DFT results

Calculations on Tm2Ni2Sn in P4/mbm with r²SCAN yield a formation energy of -0.62 eV/atom.
With r²SCAN, we obtain for Mo1 N2 Y1 in No. 62 a formation energy of -1.31 eV/atom.